Computed values

HfO2 (hafnium dioxide) (Pca2_1, #29), Ti_{Hf}–H_{i} complex, charge -3, spin 1, about C1 symmetry | DD-PBE0 on HSE06 geometries (remark: the electron may be partly the host's own) | net spin magnetization summed over all H sites: 0.02 electrons | net spin magnetization summed over all Hf sites: 0.08 electrons | net spin magnetization summed over all O sites: 0.23 electrons | net spin magnetization summed over all Ti sites: 1.67 electrons